V-Cu compound VCu$_2$ (space group #71)
functional: PBEsol
remark: without LO-TO splitting
top zone-centre optical mode: 266 cm⁻¹

C$_2$N$_4$O$_4$S$_3$ (space group #15), at 3 GPa
functional: r2SCAN+D3(BJ)
remark: without LO-TO splitting
top zone-centre optical mode: 1565 cm⁻¹

ordered Hg$_{0.2}$Cd$_{0.8}$S$_{0.2}$Se$_{0.8}$ (space group #160)
functional: PET-MAD-S 1.6 (machine-learned potential)
remark: without LO-TO splitting
top zone-centre optical mode: 272 cm⁻¹

SrN$_6$ (strontium nitride) (space group #11)
functional: r2SCAN
remark: without LO-TO splitting
top zone-centre optical mode: 2305 cm⁻¹